Simulation summary

Formula  Case  Functional  Remark  Result
centrosymmetric orthorhombic (Pbcn) Hf0.5Zr0.5O2 with Mg dopants on 6.25% and W dopants on 6.25% of the metal sites  zero pressure, one Hf14Zr14Mg2W2O64 SQS  HSE06 on r²SCAN+rVV10 geometries  not checked against measurements  computed E_g (counting any defect levels) 4.3 eV
single NbOCl2 sheet adopting the NbOI2 crystal structure  under -1% biaxial strain, relaxed from a polar initial structure  r²SCAN+rVV10  not checked against measurements  computed E_g 1.0 eV
Ba/Hf co-doped CaTiO3 perovskite (2 Ba replacing Ca and 2 Hf replacing Ti per 8 f.u.)  one special quasirandom structure, stress-free, monoclinic Cc  HSE06 on r²SCAN+rVV10 geometries  not checked against measurements  computed E_g 4.2 eV
Pca2₁ HfO2 with Sr on 6.25% and Mo on 6.25% of the cation sites  zero stress, single Hf28Sr2Mo2O64 SQS cell, homogeneous polarization switching with polar and spacer layers interchanged  HSE06 on r²SCAN+rVV10 geometries  -  computed E_g (at the transition state) 3.2 eV
perovskite KNbO3  (111) film at 0% biaxial strain, space group Cm  HSE06 on r²SCAN+rVV10 geometries  not checked against measurements; functionals give different space groups  computed E_g 3.5 eV
antiparallel bilayer of H-WTe2 on SnS2 in AbC BaB stacking  stacking notation starts at the bottom, capitals mark anions, common in-plane lattice imposed on the layers  r²SCAN+rVV10  not checked against measurements; rough, as the gap is nearly or fully closed  computed E_g 0.0 eV
ZnO (wurtzite), Na content 8.33% and Y content 8.33% of cation sites  no applied stress, one quasirandom Zn40Na4Y4O48 supercell, single-domain homogeneous reversal by way of the h-BN-type structure  HSE06 on r²SCAN+rVV10 geometries  -  computed E_g (at the transition state) 2.6 eV
boron and lutetium co-doped zinc blende AlN, 4.17 at.% B and 4.17 at.% Lu on the cation sublattice  zero pressure, one Al44B2Lu2N48 SQS  HSE06 on r²SCAN+rVV10 geometries  this method missed its lab check  computed E_g (counting any defect levels) 4.3 eV
anatase cell of 16 TiO2 units with 1 Ga and 1 V occupying Ti positions  most favorable arrangement found, P1 symmetry, no external stress  DD-PBE0 on r²SCAN+rVV10 geometries  not checked against measurements  computed E_g 3.3 eV
polar orthorhombic (Pca21) Hf0.5Zr0.5O2 with Sr on 3.12% of the cation sites and W on 3.12% of the cation sites  stress-free, one quasi-random Hf15Zr15SrWO64 cell, lowest unconstrained path found for polarization reversal in 32 formula units  HSE06 on r²SCAN+rVV10 geometries  -  computed E_g (at the transition state) 4.3 eV
Y-doped wurtzite Al0.67Sc0.33N with Y on 16.7% of cation sites  (0001) film, 0% biaxial strain, Al24Sc16Y8N48 SQS cell, homogeneous polarization switching via the h-BN-like structure  HSE06 on r²SCAN+rVV10 geometries  -  computed E_g (at the transition state) 2.0 eV
layered hexagonal Al0.75Sc0.25N with its layers held flat and As on 8.33% of the anion sites  zero pressure, one Al36Sc12N44As4 SQS  HSE06 on r²SCAN+rVV10 geometries  this method missed its lab check  computed E_g (counting any defect levels) 1.9 eV